crystal; symmetry; system; theory; remark; result
beta-silicon nitride; -; interstitial gold (Au_i), net spin 1 μB at charge 0 and 0 μB at charge -1; DFT-HSE06; -; "(1-/0) defect level above the top of the valence band 3.46 eV; (1-/0) defect level below the bottom of the conduction band 2.30 eV"
adatom of W on free-standing monolayer WS2 (2H) under 2% biaxial compression; -; -; dielectric-dependent range-separated hybrid r2SCAN; "the same atoms are lower as another defect; such values missed their lab check"; "(0/1+) defect level above the top of the valence band 1.08 eV; (0/1+) defect level below the bottom of the conduction band 2.04 eV; ε(+1/0) vs. vacuum -5.27 eV; (1-/0) defect level above the top of the valence band 2.79 eV; (1-/0) defect level below the bottom of the conduction band 0.33 eV; ε(0/-1) vs. vacuum -3.57 eV"
cubic diamond (carbon); -; interstitial palladium (Pd_i); DFT-HSE06; "a lower state may be missing; not converged with the cell's size; less sure for a partly filled d or f shell; the host's gap may be too narrow; this method missed its lab check"; "(2-/1-) defect level above the top of the valence band 4.82 eV; (2-/1-) defect level below the bottom of the conduction band 0.48 eV"
alpha-aluminum oxide; -; substitutional silicon on the oxygen site (Si_O); DD-RSH-CAM; the host's gap may be too wide; "(3+/4+) defect level above the top of the valence band 5.66 eV; (3+/4+) defect level below the bottom of the conduction band 4.32 eV; (1-/0) defect level above the top of the valence band 6.95 eV; (1-/0) defect level below the bottom of the conduction band 3.03 eV; (2-/1-) defect level above the top of the valence band 7.76 eV; (2-/1-) defect level below the bottom of the conduction band 2.22 eV"
diamond cubic silicon; No. 227; sulfur–nickel complex (S_Si–Ni_i), net spin 1 μB at charge +1 and 0 μB at charge 0, in a metastable form at charge +1; DD-r2SCAN; it has rearranged away from the named sites; "(0/1+) defect level above the top of the valence band 0.46 eV; (0/1+) defect level below the bottom of the conduction band 0.68 eV"
monoclinic hafnia; -; interstitial boron (B_i), net spin 1 μB at charge 0 and 0 μB at charge -1; DD-r2SCAN; one charge is never the lowest (negative U); "(1-/0) defect level above the top of the valence band 5.28 eV; (1-/0) defect level below the bottom of the conduction band 1.30 eV"
amorphous HfAl2O5 with one added Ru atom; -; mean over cells' lowest sites; PBEsol on r2SCAN geometries; "not checked against measurements; a learned potential made the glass"; "(0/2+) defect level above the top of the valence band 2.52 eV; (1-/0) defect level above the top of the valence band 3.27 eV"
anatase (titania); -; substitutional carbon on the oxygen site (C_O); r2SCAN with HSE06 band edges; "a charge may not be stable; an unsure finite-size correction; the host's gap is unsure"; "(4+/6+) defect level above the top of the valence band 2.91 eV; (4+/6+) defect level below the bottom of the conduction band 0.72 eV"
Zr on Mo's site beside an adatom of H in free-standing monolayer 2H-MoS2; -; -; rev-vdW-DF2; "the same atoms are lower as another defect; such values missed their lab check"; "(0/1+) defect level above the top of the valence band -0.23 eV; (0/1+) defect level below the bottom of the conduction band 1.95 eV; ε(+1/0) vs. vacuum -6.39 eV; (1-/0) defect level above the top of the valence band 0.64 eV; (1-/0) defect level below the bottom of the conduction band 1.09 eV; ε(0/-1) vs. vacuum -5.52 eV"
alpha-quartz SiO2; P3221; P on Si's site next to interstitial O, in its lowest form at each charge; DD-r2SCAN; not checked against measurements; "(0/1+) defect level above the top of the valence band 4.22 eV; d(ET − EV)/dp, +1/0 level 1 meV/GPa; pressure coefficient of the energy separation from the (+1/0) level up to the CBM 128 meV/GPa"
Bi on S's site in free-standing monolayer 1T-HfS2; -; -; r2SCAN+rVV10+SOC; "its spin or shape changed in this method; such values missed their lab check"; "(1+/2+) defect level above the top of the valence band 0.24 eV; (1+/2+) defect level below the bottom of the conduction band 1.32 eV; ε(+2/+1) vs. vacuum -6.40 eV; (0/1+) defect level above the top of the valence band 0.97 eV; (0/1+) defect level below the bottom of the conduction band 0.59 eV; ε(+1/0) vs. vacuum -5.67 eV"
zinc-blende SiGe; F-43m; Fe on Si's site, an ordered alloy, net spin 5 μB at charge -1 and 4 μB at charge -2; DFT-r2SCAN; "one charge would lose its carrier to a band; this method missed its lab check"; "(2-/1-) defect level above the top of the valence band 0.87 eV; (2-/1-) defect level below the bottom of the conduction band -0.09 eV"
wurtzite GaN; P63mc; Cr on Ga's site, net spin 3 μB at charge 0 and 4 μB at charge -1; DFT-r2SCAN; "one charge would lose its carrier to a band; this method missed its lab check"; "(1-/0) defect level above the top of the valence band 2.72 eV; (1-/0) defect level below the bottom of the conduction band -0.35 eV"
fluorite calcium fluoride; -; substitutional lithium on the calcium site (Li_Ca); r2SCAN with HSE06 band edges; "the host's gap may be too narrow; the carriers probably lie mostly on the host's atoms; this method missed its lab check"; "(1-/0) defect level above the top of the valence band 1.48 eV; (1-/0) defect level below the bottom of the conduction band 7.97 eV"
wurtzite aluminum nitride; No. 186; carbon–vacancy complex (C_N–Vac_N), in its lowest form at each charge; DFT-r2SCAN; not checked against measurements; "(0/1+) defect level above the top of the valence band 0.98 eV; d(ET − EV)/dp, +1/0 level -22 meV/GPa; pressure coefficient of the energy separation from the (+1/0) level up to the CBM 64 meV/GPa"
4H-SiC; P63mc; vacancy of C next to interstitial H, in its lowest form at each charge; DFT-r2SCAN; not checked against measurements; "(0/1+) defect level above the top of the valence band 1.60 eV; d(ET − EV)/dp, +1/0 level 0 meV/GPa; pressure coefficient of the energy separation from the (+1/0) level up to the CBM 2 meV/GPa"
zircon-type hafnium orthosilicate; -; silicon vacancy defect (Vac_Si), net spin 1 μB at charge -1 and 2 μB at charge -2, in a metastable form at charge -1; DFT-HSE06; "may be a broken-symmetry spin state; one charge is never the lowest (negative U); the spin is unsure"; "(2-/1-) defect level above the top of the valence band 2.27 eV; (2-/1-) defect level below the bottom of the conduction band 4.97 eV"
2H-molybdenum diselenide; -; interstitial phosphorus (P_i); DFT-HSE06; "a lower state may be missing; this method missed its lab check"; "(1-/0) defect level above the top of the valence band 0.37 eV; (1-/0) defect level below the bottom of the conduction band 1.05 eV"
ZrO2; P42/nmc; Mn on Zr's site; r2SCAN with HSE06 band edges; "less sure for a partly filled d or f shell; the host's gap may be too narrow; this method missed its lab check"; "(0/1+) defect level above the top of the valence band 1.29 eV; (0/1+) defect level below the bottom of the conduction band 4.42 eV; (1-/0) defect level above the top of the valence band 2.57 eV; (1-/0) defect level below the bottom of the conduction band 3.14 eV; (2-/1-) defect level above the top of the valence band 2.96 eV; (2-/1-) defect level below the bottom of the conduction band 2.75 eV"
substitutional C on the B site (C_B) in freestanding monolayer h-BN; -; -; r2SCAN+rVV10+SOC; such values missed their lab check; "(0/1+) defect level above the top of the valence band 2.47 eV; ε(+1/0) vs. vacuum -3.57 eV"
Cl_Se in free-standing monolayer 1T-PtSe2; -; -; r2SCAN+rVV10; such values missed their lab check; "(0/1+) defect level above the top of the valence band 0.73 eV; (0/1+) defect level below the bottom of the conduction band 0.84 eV; ε(+1/0) vs. vacuum -5.22 eV; (1-/0) defect level above the top of the valence band 1.65 eV; (1-/0) defect level below the bottom of the conduction band -0.08 eV; ε(0/-1) vs. vacuum -4.30 eV"
cubic SrTiO3; Pm-3m; B on O's site; r2SCAN with HSE06 band edges + a hydrogenic model with r2SCAN's band mass; the host's gap is unsure; "(0/1+) defect level above the top of the valence band 3.33 eV; (0/1+) defect level below the bottom of the conduction band 0.00 eV"
Pt on Te's site in free-standing monolayer 2H-MoTe2; -; -; r2SCAN+rVV10; such values missed their lab check; "(0/1+) defect level above the top of the valence band -0.17 eV; (0/1+) defect level below the bottom of the conduction band 1.34 eV; ε(+1/0) vs. vacuum -5.24 eV; (1-/0) defect level above the top of the valence band 1.08 eV; (1-/0) defect level below the bottom of the conduction band 0.09 eV; ε(0/-1) vs. vacuum -4.00 eV"
InGaZnO4; P2/m; Se on O's site, with its cations ordered, on the O site with 1 Ga + 3 In neighbours at a mean 2.15 Å, net spin 1 μB at charge +1 and 0 μB at charge 0, in a metastable form at charge +1; DFT-HSE06; one charge is never the lowest (negative U); "(0/1+) defect level above the top of the valence band 0.82 eV; (0/1+) defect level below the bottom of the conduction band 2.20 eV"
interstitial W inside the layer in free-standing monolayer 2H-WSe2; -; -; dielectric-dependent range-separated hybrid r2SCAN; "the same atoms are lower as another defect; such values missed their lab check"; "(0/1+) defect level above the top of the valence band 0.80 eV; (0/1+) defect level below the bottom of the conduction band 1.77 eV; ε(+1/0) vs. vacuum -4.96 eV; (1-/0) defect level above the top of the valence band 2.14 eV; (1-/0) defect level below the bottom of the conduction band 0.44 eV; ε(0/-1) vs. vacuum -3.63 eV"
Cl on S's site in free-standing monolayer WSSe (Janus 2H); -; -; rev-vdW-DF2; such values missed their lab check; "(0/1+) defect level above the top of the valence band 1.22 eV; (0/1+) defect level below the bottom of the conduction band 0.52 eV; ε(+1/0) vs. vacuum -4.42 eV; (1-/0) defect level above the top of the valence band 1.82 eV; (1-/0) defect level below the bottom of the conduction band -0.07 eV; ε(0/-1) vs. vacuum -3.82 eV"
O interstitial in amorphous In-Ga-O (In:Ga = 1:5); -; at a site where it rests at charge 0 as a peroxide ion, with O bonded to Ga at 1.96 Å, Ga at 1.98 Å, and O bonded to In at 2.06 Å, In at 2.26 Å; DFT-r2SCAN; "a learned potential made the glass; not checked against measurements, and a related check on crystals missed; one site in one model"; (2-/0) defect level above the top of the valence band 0.72 eV
boron carbide (B4C); No. 8; interstitial phosphorus (P_i); G₀W₀@r2SCAN + r2SCAN relaxation energies; "a lower state may be missing; the host's gap may be too narrow; not converged with the cell's size; not checked against measurements"; (1-/0) defect level above the top of the valence band 2.06 eV
zinc-blende indium(III) antimonide; -; substitutional chlorine on the antimony site (Cl_Sb); r2SCAN+rVV10 with HSE06 band edges + a hydrogenic model with r2SCAN's band mass; "an unsure finite-size correction; spin-orbit coupling matters here, and is left out; this method missed its lab check"; "(1+/2+) defect level above the top of the valence band 0.35 eV; (1+/2+) defect level below the bottom of the conduction band 0.01 eV; (0/1+) defect level above the top of the valence band 0.36 eV; (0/1+) defect level below the bottom of the conduction band 0.00 eV"
β-gallium(III) oxide; No. 12; interstitial copper (Cu_i); G₀W₀@r2SCAN + r2SCAN relaxation energies; "a lower state may be missing; less sure for a partly filled d or f shell; the host's gap may be too narrow; not converged with the cell's size; not checked against measurements"; (1+/2+) defect level above the top of the valence band 1.53 eV
InAl7N8; No. 8; substitutional lanthanum on the indium site (La_In), an ordered alloy; r2SCAN with HSE06 band edges + a polaron self-interaction correction; "less sure for a partly filled d or f shell; the host's gap may be too narrow"; "(0/1+) defect level above the top of the valence band 1.05 eV; (0/1+) defect level below the bottom of the conduction band 3.48 eV"
zinc-blende gallium(III) phosphide; No. 216; vacancy–hydrogen complex (Vac_Ga–H_i), in its lowest form at each charge; DFT-HSE06; not checked against measurements; "(1-/0) defect level above the top of the valence band 0.48 eV; d(ET − EV)/dp, 0/-1 level -12 meV/GPa; pressure coefficient of the energy separation from the (0/-1) level up to the CBM -8 meV/GPa"